First-principles data

compound  space group  functional  theoretical band gap [eV]
Ba3Nb2O7(O2)  No. 1  DFT (r2SCAN)  4.3